DFT results

| Formula | Space group | Case | Theory | Calculated optical gap (first bright exciton, based on the G₀W₀ band gap) [eV] |
|---|---|---|---|---|
| cubic Cs6SiTeF8 | Fm-3m | gap: G0W0 | the Bethe-Salpeter equation (on r2SCAN's bands, from G0W0's gap) | 4.35 |
| hexagonal B6O3N4 | P6_3/m | gap: G0W0 | the Bethe-Salpeter equation (on r2SCAN's bands, from G0W0's gap) | 6.30 |